Computed values

BaAg2O2 in I41/amd by DFT-r2SCAN -> first moment of the normalized silver partial phonon density of states 107 cm⁻¹, first moment of the normalized barium partial phonon density of states 90 cm⁻¹, first moment of the normalized oxygen partial phonon density of states 334 cm⁻¹
AgSn2As3 in Cc by r²SCAN+rVV10 -> first moment of the normalized silver partial phonon density of states 91 cm⁻¹, first moment of the normalized tin partial phonon density of states 128 cm⁻¹, first moment of the normalized arsenic partial phonon density of states 164 cm⁻¹
AlGeTe3 in P-31m by r²SCAN+rVV10 -> first moment of the normalized aluminum partial phonon density of states 215 cm⁻¹, first moment of the normalized germanium partial phonon density of states 193 cm⁻¹, first moment of the normalized tellurium partial phonon density of states 102 cm⁻¹
SrSb2O4 in C2/m by r²SCAN+rVV10 -> first moment of the normalized strontium partial phonon density of states 140 cm⁻¹, first moment of the normalized antimony partial phonon density of states 163 cm⁻¹, first moment of the normalized oxygen partial phonon density of states 399 cm⁻¹
NaCaMn2(HPO4)2(PO4) in C2/c by r²SCAN+U -> first moment of the normalized sodium partial phonon density of states 156 cm⁻¹, first moment of the normalized calcium partial phonon density of states 213 cm⁻¹, first moment of the normalized manganese partial phonon density of states 192 cm⁻¹, first moment of the normalized hydrogen partial phonon density of states 1535 cm⁻¹, first moment of the normalized phosphorus partial phonon density of states 637 cm⁻¹, first moment of the normalized oxygen partial phonon density of states 501 cm⁻¹
Mn4OF6 in P42/nmc by r²SCAN+U -> first moment of the normalized manganese partial phonon density of states 190 cm⁻¹, first moment of the normalized oxygen partial phonon density of states 425 cm⁻¹, first moment of the normalized fluorine partial phonon density of states 261 cm⁻¹
ScAgGe in P-62m by DFT-r2SCAN -> average phonon frequency 155 cm⁻¹, Debye temperature θ_D from the average phonon frequency 297 K, maximum phonon gap width Δω_max 0 cm⁻¹, vibrational zero-point energy 28.8 meV/atom, constant-volume specific heat (Cv, 298 K) 0.315 kJ/(kg K)
TeS in P212121 by r²SCAN+rVV10 -> first moment of the normalized tellurium partial phonon density of states 95 cm⁻¹, first moment of the normalized sulfur partial phonon density of states 213 cm⁻¹
Rb2GeF6 in P-3m1 by DFT-r2SCAN -> first moment of the normalized rubidium partial phonon density of states 83 cm⁻¹, first moment of the normalized germanium partial phonon density of states 309 cm⁻¹, first moment of the normalized fluorine partial phonon density of states 311 cm⁻¹
Ag2Sc2GeO6 in C2/m by DFT-r2SCAN -> first moment of the normalized silver partial phonon density of states 107 cm⁻¹, first moment of the normalized scandium partial phonon density of states 276 cm⁻¹, first moment of the normalized germanium partial phonon density of states 264 cm⁻¹, first moment of the normalized oxygen partial phonon density of states 456 cm⁻¹
CdC2H3PO3·H2O in Pmn21 by r²SCAN+rVV10 -> first moment of the normalized cadmium partial phonon density of states 121 cm⁻¹, first moment of the normalized hydrogen partial phonon density of states 1636 cm⁻¹, first moment of the normalized carbon partial phonon density of states 744 cm⁻¹, first moment of the normalized phosphorus partial phonon density of states 602 cm⁻¹, first moment of the normalized oxygen partial phonon density of states 456 cm⁻¹
AlMoO(PO4)2 in P4/ncc by r²SCAN+U -> first moment of the normalized aluminum partial phonon density of states 485 cm⁻¹, first moment of the normalized molybdenum partial phonon density of states 277 cm⁻¹, first moment of the normalized phosphorus partial phonon density of states 658 cm⁻¹, first moment of the normalized oxygen partial phonon density of states 517 cm⁻¹